Within transition-state theory on r²SCAN+rVV10, the reaction [C5H8O2]H* + RuO4 → [C5H8O2]ORuO2(OH)* at a full inhibitor layer of pivalic acid (bound by tBuCOOH + OH* → C5H9O2* + H2O; 2.8 per nm²), less one molecule per cell, on a-SiO2 slab with 4.1 surface OH per nm² (1.45 nm² cell, gas at 10 Pa) (remark: not checked against measurements; one patch of a glass that a learned potential made; the slab has a lower form; with estimated vibrations) is found to have an Arrhenius activation energy at 250 °C, relative to the adsorbed state of 1.26 eV, a log10 of the prefactor of the reaction from the adsorbed state in s⁻¹ at 250 °C of 12.1, a base-10 logarithm of the unimolecular rate constant from the adsorbed state in s⁻¹ at 250 °C of 0.0, a log10 kr (reverse reaction, kr in s⁻¹) at 250 °C of -7.4 and a log10 of the fraction of impinging molecules that react at 250 °C of -11.1. The reaction HfCp(NMe2)3 → C11H22HfN3* + H* (by C-H scission; HfCp(NMe2)3 = (cyclopentadienyl)tris(dimethylamido)hafnium) at a full inhibitor layer of 1,2,4-triazole (bound by triazole → C2H2N3* + ½ H2; 5.4 per nm²), less one molecule per cell, on bare Cu(111) surface (1.48 nm² cell, gas at 10 Pa) was studied in transition-state theory on optB88-vdW//r²SCAN+rVV10 (remark: not checked against measurements; the inhibitors move aside, over an unknown barrier; with estimated vibrations), where its Arrhenius activation energy at 250 °C, relative to the adsorbed state equals 0.77 eV, its base-10 logarithm of the unimolecular rate constant from the adsorbed state in s⁻¹ at 250 °C equals 5.7, its log10 kr (reverse reaction, kr in s⁻¹) at 250 °C equals 5.8 and its log10 of the fraction of impinging molecules that react at 250 °C equals -0.1. Within transition-state theory on r²SCAN+rVV10, the reaction Ru(tmm)(CO)3 → Ru(tmm)(CO)2* + CO (Ru(tmm)(CO)3 = tricarbonyl(trimethylenemethane)ruthenium) on amorphous Si2N2O with 1.7 NH2, 3.4 OH and 3.4 NH per nm² (1.18 nm² cell, gas at 10 Pa) (remark: this method missed its lab check on sticking probabilities; its edge-sharing tetrahedra may be unusually reactive; one patch of a glass that a learned potential made; the slab has a lower form; with estimated vibrations) is found to have an Arrhenius activation energy at 250 °C, relative to the adsorbed state of 1.67 eV, a log10 of the prefactor of the reaction from the adsorbed state in s⁻¹ at 250 °C of 13.3, a base-10 logarithm of the unimolecular rate constant from the adsorbed state in s⁻¹ at 250 °C of -2.7, a log10 kr (reverse reaction, kr in s⁻¹) at 250 °C of 8.8 and a log10 of the fraction of impinging molecules that react at 250 °C of -14.0. The reaction Hf(NMe2)4 → C8H23HfN4* + H* (by C-H scission; Hf(NMe2)4 = tetrakis(dimethylamido)hafnium) at a full inhibitor layer of N,N-dimethylaniline (bound by PhNMe2 → C8H10N* + ½ H2; 1.9 per nm²) on bare Ru(0001) surface (1.57 nm² cell, gas at 10 Pa) was studied in transition-state theory on optB88-vdW//r²SCAN+rVV10 (remark: not checked against measurements; the inhibitors move aside, over an unknown barrier; with estimated vibrations), where its Arrhenius activation energy at 250 °C, relative to the adsorbed state equals 1.44 eV, its base-10 logarithm of the unimolecular rate constant from the adsorbed state in s⁻¹ at 250 °C equals -5.3, its log10 kr (reverse reaction, kr in s⁻¹) at 250 °C equals 8.2 and its log10 of the fraction of impinging molecules that react at 250 °C equals -15.3. The reaction Ru(tmm)(CO)3 → Ru(tmm)(CO)2* + CO (Ru(tmm)(CO)3 = tricarbonyl(trimethylenemethane)ruthenium) on amorphous Al2O3 with 7.2 F per nm² (1.11 nm² cell, gas at 10 Pa) was studied in transition-state theory on optB88-vdW//r²SCAN+rVV10 (remark: r2SCAN+rVV10 missed its lab check on sticking probabilities; one patch of a glass that a learned potential made; the slab has a lower form), where its Arrhenius activation energy at 250 °C, relative to the adsorbed state equals 1.57 eV, its base-10 logarithm of the unimolecular rate constant from the adsorbed state in s⁻¹ at 250 °C equals -2.2, its log10 kr (reverse reaction, kr in s⁻¹) at 250 °C equals 10.8 and its log10 of the fraction of impinging molecules that react at 250 °C equals -9.3. Within transition-state theory on optB88-vdW//r²SCAN+rVV10, the reaction Ru(tmm)(CO)3 → Ru(tmm)(CO)2* + CO (Ru(tmm)(CO)3 = tricarbonyl(trimethylenemethane)ruthenium) at a full inhibitor layer of aniline (bound by aniline + OH* → C6H6N* + H2O; 4.2 per nm²), less one molecule per cell, on a-HfO2 slab with 6.7 surface OH per nm² (1.19 nm² cell, gas at 10 Pa) (remark: not checked against measurements; from a constrained structure, not a true saddle; one patch of a glass that a learned potential made; with estimated vibrations) is found to have an Arrhenius activation energy at 250 °C, relative to the adsorbed state of 2.36 eV, a base-10 logarithm of the unimolecular rate constant from the adsorbed state in s⁻¹ at 250 °C of -9.5 and a log10 of the fraction of impinging molecules that react at 250 °C of -21.4. Within transition-state theory on optB88-vdW//r²SCAN+rVV10, the reaction HfCp(NMe2)3 → C11H22HfN3* + H* (by C-H scission; HfCp(NMe2)3 = (cyclopentadienyl)tris(dimethylamido)hafnium) at a full inhibitor layer of (dimethylamino)trimethylsilane (bound by SiMe3(NMe2) → SiC5H14N* + ½ H2; 2.0 per nm²), less one molecule per cell, on bare W(110) surface (1.48 nm² cell, gas at 10 Pa) (remark: not checked against measurements; an unconfirmed saddle; with estimated vibrations) is found to have an Arrhenius activation energy at 250 °C, relative to the adsorbed state of 0.92 eV, a base-10 logarithm of the unimolecular rate constant from the adsorbed state in s⁻¹ at 250 °C of 4.2, a log10 kr (reverse reaction, kr in s⁻¹) at 250 °C of 0.5 and a log10 of the fraction of impinging molecules that react at 250 °C of -0.9. Within transition-state theory on ωB97M-V//r²SCAN+rVV10, the reaction O-H* + Ru(EtCp)2 → O-Ru(EtCp)* + EtCpH (Ru(EtCp)2 = bis(ethylcyclopentadienyl)ruthenium) at a full inhibitor layer of 3-hexyne (bound by hexyne + H* → C6H11*; 3.0 per nm²), less one molecule per cell, on hydroxylated (-111) surface of monoclinic ZrO2, with 4.5 bridging OH groups per nm² (1.33 nm² cell, gas at 10 Pa) (remark: not checked against measurements; the reference layer relaxed to a lower form; with estimated vibrations) is found to have an Arrhenius activation energy at 250 °C, relative to the adsorbed state of 2.20 eV, a base-10 logarithm of the unimolecular rate constant from the adsorbed state in s⁻¹ at 250 °C of -8.7, a log10 kr (reverse reaction, kr in s⁻¹) at 250 °C of 12.0, an Ea,des of the gaseous product at 250 °C (Arrhenius) of 1.17 eV, a decadic logarithm of the rate constant for release of the gaseous product from the surface in s⁻¹ at 250 °C of 8.6 and a log10 of the fraction of impinging molecules that react at 250 °C of -22.1. Within transition-state theory on r²SCAN+rVV10, the reaction MoOCl4 → MoOCl3* + Cl* at a full inhibitor layer of pyridine (bound by pyridine → C5H4N* + ½ H2; 4.6 per nm²) on bare Mo(110) surface (1.54 nm² cell, gas at 10 Pa) (remark: not checked against measurements; a higher saddle may lie on the way; each molecule is taken to wait as the bound ion; from a constrained structure, not a true saddle; the adsorbed precursor is ionized, so this holds only at about one per cell; the top may be a constrained point on the way into the layer; with estimated vibrations) is found to have an Arrhenius activation energy at 400 °C, relative to the adsorbed state of 1.94 eV, a log10 of the prefactor of the reaction from the adsorbed state in s⁻¹ at 400 °C of 12.2, a base-10 logarithm of the unimolecular rate constant from the adsorbed state in s⁻¹ at 400 °C of -2.3 and a log10 of the forward rate per site in s⁻¹ at 400 °C, ignoring the reverse reaction of -2.3. Within transition-state theory on r²SCAN+rVV10, the reaction [C4H9S]* + HfCl4 → Cl* + [C4H9S]HfCl3* at a full inhibitor layer of butanethiol (bound by BuSH → C4H9S* + H*; 4.4 per nm²) on bare NiSi(010) surface, indexed in Pnma with b as the shortest axis (1.13 nm² cell, gas at 10 Pa) (remark: not checked against measurements; the slab has a lower form; with estimated vibrations) is found to have an Arrhenius activation energy at 250 °C, relative to the adsorbed state of 0.66 eV, a log10 of the prefactor of the reaction from the adsorbed state in s⁻¹ at 250 °C of 11.6, a base-10 logarithm of the unimolecular rate constant from the adsorbed state in s⁻¹ at 250 °C of 5.2 and a log10 of the forward rate per site in s⁻¹ at 250 °C, ignoring the reverse reaction of -2.2. The reaction N-H* + Ru(tmm)(CO)3 → N-Ru(CO)3(tmm·H)* (Ru(tmm)(CO)3 = tricarbonyl(trimethylenemethane)ruthenium) on a-Si3N4 with 4.3 NH2/nm² and 4.3 NH/nm² (1.16 nm² cell, gas at 10 Pa) was studied in transition-state theory on ωB97M-V//r²SCAN+rVV10 (remark: r2SCAN+rVV10 missed its lab check on sticking probabilities; its edge-sharing tetrahedra may be unusually reactive; one patch of a glass that a learned potential made; the adsorbed and transition states count from slightly different forms of the surface; the reference surface relaxed to a lower form; the saddle may be that of another motion; the slab has a lower form; with estimated vibrations), where its Arrhenius activation energy at 250 °C, relative to the adsorbed state equals 1.24 eV, its base-10 logarithm of the unimolecular rate constant from the adsorbed state in s⁻¹ at 250 °C equals 0.7 and its log10 of the forward rate per site in s⁻¹ at 250 °C, ignoring the reverse reaction equals -6.3. The reaction Ru(tmm)(CO)3 → Ru(tmm)(CO)2* + CO* (Ru(tmm)(CO)3 = tricarbonyl(trimethylenemethane)ruthenium) at a full inhibitor layer of benzotriazole (bound by benzotriazole → C6H4N3* + ½ H2; 5.0 per nm²) on pristine TiN(100) (1.78 nm² cell, gas at 10 Pa) was studied in transition-state theory on rev-vdW-DF2//r²SCAN+rVV10 (remark: not checked against measurements; a surface atom is drawn up, over an unknown barrier; from a constrained structure, not a true saddle; its electronic state is in doubt; with estimated vibrations), where its Arrhenius activation energy at 250 °C, relative to the adsorbed state equals 6.32 eV, its base-10 logarithm of the unimolecular rate constant from the adsorbed state in s⁻¹ at 250 °C equals -49.6 and its log10 of the fraction of impinging molecules that react at 250 °C equals -65.2. Within transition-state theory on HSE06-D3(BJ)//r²SCAN+rVV10, the reaction O-H* + AlMe3 → O-AlMe2* + CH4 (AlMe3 = trimethylaluminium) on Cu2O(100) with 5.6 bridging OH per 100 Å² (model for the native oxide on copper) (1.43 nm² cell, gas at 10 Pa) (remark: r2SCAN+rVV10 missed its lab check on sticking probabilities) is found to have an Arrhenius activation energy at 250 °C, relative to the adsorbed state of 0.44 eV, a base-10 logarithm of the unimolecular rate constant from the adsorbed state in s⁻¹ at 250 °C of 8.5, a log10 kr (reverse reaction, kr in s⁻¹) at 250 °C of -1.6 and a log10 of the fraction of impinging molecules that react at 250 °C of 0.0. The reaction Si-H* + BuSH → Si-SBu* + H2 (BuSH = butanethiol) on H/Si0.5Ge0.5(100)-(2×1) (two H per dimer, one on each atom) (1.22 nm² cell, gas at 10 Pa) was studied in transition-state theory on HSE06-D3(BJ)//r²SCAN+rVV10 (remark: r2SCAN+rVV10 missed its lab check on sticking probabilities; one random arrangement of the alloy), where its Arrhenius activation energy at 250 °C, relative to the adsorbed state equals 1.52 eV, its base-10 logarithm of the unimolecular rate constant from the adsorbed state in s⁻¹ at 250 °C equals -2.7, its log10 kr (reverse reaction, kr in s⁻¹) at 250 °C equals -9.5 and its log10 of the fraction of impinging molecules that react at 250 °C equals -15.6.